We ran PET-OMAD-S (machine-learned potential) on InBSb<sub>2</sub> in #115 (biaxially strained by -1% in the (001) plane) and found that its elastic strain energy is 1.109 meV atom⁻¹ and its average of the two in-plane principal stresses (tension taken as positive) is -0.725 GPa.
We ran PET-MAD-S 1.6 (machine-learned potential) on TaNbO<sub>5</sub> in #31 (uniaxial strain ∥ [001]: +1.5%) and found that its elastic strain energy is 2.058 meV atom⁻¹ and its longitudinal stress in uniaxial tension (+) or compression (−) is 3.118 GPa.
When ZrMoN<sub>2</sub> in #187 (+1.5% biaxial strain parallel to (0001), zero out-of-plane strain) is calculated with PET-MAD-S 1.6 (machine-learned potential), the elastic strain energy is 8.787 meV atom⁻¹ and the average of the two in-plane principal stresses (tension taken as positive) is 8.331 GPa.
When Cd2Hg2S3Se in P3m1 (-2% biaxial strain in the (10-10) plane) is calculated with DFT (PBE), the elastic strain energy is 4.624 meV atom⁻¹ and the average of the two in-plane principal stresses (tension taken as positive) is -1.373 GPa.